Computed values

Ni7Al2Si2 (space group P-6m2, hexagonal) was studied in revTPSS, where its density of states within about 0.4 eV of the Fermi level equals 0.524 states/eV per atom. WS2 (space group Pa-3) (at 0.5 GPa) was studied in r2SCAN, where its density of states within about 0.4 eV of the Fermi level equals 1.004 states/eV per atom. ordered NbTi3Si3.5Ge0.5 (space group Pmmm, orthorhombic) (+0.75% [100]/[010] shear strain) was studied in r2SCAN, where its density of states within about 0.4 eV of the Fermi level equals 0.551 states/eV per atom, its energy relative to the unstrained cell equals 0.183 meV/atom and its shear stress equals 0.520 GPa. Within PBEsol, delta-molybdenum mononitride (space group P63mc, hexagonal) is found to have a density of states within about 0.4 eV of the Fermi level of 0.398 states/eV per atom. Within r2SCAN+rVV10, Pt3NiSi4 (space group Pmc21, orthorhombic) is found to have a density of states within about 0.4 eV of the Fermi level of 0.257 states/eV per atom. Within vdW-DF-cx, TiVCo2Si2 (space group Pmc21, orthorhombic) (+2.4% axial strain in the [001] direction) is found to have a density of states within about 0.4 eV of the Fermi level of 0.772 states/eV per atom. Within PBEsol, B2 MgAg (space group Pm-3m, cubic) (using the MgMn cell parameters) is found to have a density of states within about 0.4 eV of the Fermi level of 0.267 states/eV per atom. Within rVV10, parkerite-type Pd3Bi2Se2 is found to have a density of states within about 0.4 eV of the Fermi level of 0.343 states/eV per atom. MoReS4 (space group C2/m, monoclinic) (+2% axial strain in the [001] direction) was studied in PBE+D3(BJ), where its density of states within about 0.4 eV of the Fermi level equals 0.411 states/eV per atom, its energy relative to the unstrained cell equals 2.933 meV/atom and its uniaxial stress, positive in tension equals 2.809 GPa. Within r2SCAN, Ni8GeSi3 (space group Pm) (-1.2% uniaxial strain along [001]) is found to have a density of states within about 0.4 eV of the Fermi level of 0.401 states/eV per atom. AgVS2 (space group C2/m, monoclinic) was studied in PBEsol, where its density of states within about 0.4 eV of the Fermi level equals 0.451 states/eV per atom. ordered Hf0.5Zr0.5NbO4 (space group P2, monoclinic) (using the HfZrTi2O8 cell parameters) was studied in LDA (remark: doubtful), where its density of states within about 0.4 eV of the Fermi level equals 0.507 states/eV per atom.